First-principles data

Within RPBE//rev-vdW-DF2, the Langmuir–Hinshelwood step Al(CH3)3Cl* + WCl5* → Al(CH3)2Cl* + W(CH3)Cl5* on W(110) (remark: this method puts whole depositions too far uphill; a bond is so stretched that an adsorbate may be little more than its pieces) is found to have an energy of reaction with all species adsorbed separately of 2.64 eV.
Zr_W in free-standing monolayer 2H-WS2 was studied in dielectric-dependent range-separated hybrid r2SCAN (remark: depends on the cell's size; such values missed their lab check), where its (+1/0) charge transition level above the VBM equals 0.21 eV, its (+1/0) charge transition level below the CBM equals 2.71 eV and its CTL (+1/0) w.r.t. vacuum equals -6.22 eV.